First-principles data

Formula; Symmetry; Theory; Mean atomic volume [Å³ per atom]
Zr₄CoNi₃Bi₄; P-43m; DFT (PBEsol); 19.7
ordered TaSi₁.₅Ge₀.₅; Amm2; DFT (PBEsol); 14.8
NbRhNi; Amm2; MACE-MPA-0 (machine-learned potential); 14.5
Sr₂BiSbO₄BrCl; Pm; HSE06 hybrid DFT; 22.4
Sc2ZrCoCu2Al3; Amm2; r2SCAN+rVV10; 16.2
PtCo2CuRuAl5; Cm; DFT (PBEsol); 13.8
Ti4N5; I4/m; DFT (PBEsol); 10.0
TaV₅C₆; C2/m; r2SCAN+D3(BJ); 9.2